DFT results

- the gas-phase dissociation Cr(CO)5⁻ → Cr(CO)4⁻ + CO: ωB97M-V//ωB97X-D3(BJ) (remark: not checked against measurements) dissociation energy at 0 K 1.92 eV
- the gas-phase dissociation H2NCH2CH2NH2⁺ → NH2CH2CH2⁺ (rearranged) + NH2, parent molecule: ethylenediamine: ωB97M-V//ωB97X-D3(BJ) (remark: not checked against measurements) dissociation energy at 0 K 0.82 eV
- gas-phase dissociation BBr3(OMe2)⁺ → BBr3⁺ + Me2O: ωB97M-V//ωB97X-D3(BJ) (remark: not checked against measurements) dissociation energy at 0 K 1.95 eV
- the gas-phase dissociation GaH⁻ → Ga⁻ + H: ωB97M-V//ωB97X-D3(BJ) (remark: not checked against measurements; an atom's spin-orbit lowering may be too small; more diffuse functions might bind the anion more) dissociation energy at 0 K 2.67 eV
- reaction BH3(PH3)⁺(g) → BH2(PH3)(g) + H⁺(g): ωB97M-V//ωB97X-D3(BJ) (remark: not checked against measurements) dissociation energy at 0 K 7.89 eV
- the gas-phase dissociation GaCl2(NHtBu)⁻ → GaCl(NHtBu)⁻ + Cl: ωB97M-V//ωB97X-D3(BJ) (remark: not checked against measurements) dissociation energy at 0 K 3.15 eV
- gas-phase reaction InClBr⁻ → InBr + Cl⁻: ωB97M-V//ωB97X-D3(BJ) (remark: not checked against measurements) dissociation energy at 0 K 1.65 eV
- the gas-phase dissociation Zr(OMe)4(OH2)⁺ → Zr(OMe)4 + H2O⁺: ωB97M-V//ωB97X-D3(BJ) (remark: not checked against measurements) dissociation energy at 0 K 4.58 eV
- bond cleavage in gaseous InCl2I⁻ yielding InCl2⁻ and a neutral I atom: ωB97M-V//ωB97X-D3(BJ) (remark: not checked against measurements) dissociation energy at 0 K 1.68 eV
- gas-phase dissociation CH2SiMe3⁻ → CH3Si(CH)(CH3)2⁻ + H, parent molecule: trimethylsilylmethyl radical: ωB97M-V//ωB97X-D3(BJ) (remark: not checked against measurements) dissociation energy at 0 K 4.34 eV
- the gas-phase dissociation MoCpCl⁺ → MoCl⁺ + Cp: ωB97M-V//ωB97X-D3(BJ) (remark: not checked against measurements) dissociation energy at 0 K 5.19 eV
- gas-phase dissociation ZnH(tBu)⁺ → Zn(tBu) + H⁺: ωB97M-V//ωB97X-D3(BJ) (remark: not checked against measurements) dissociation energy at 0 K 8.69 eV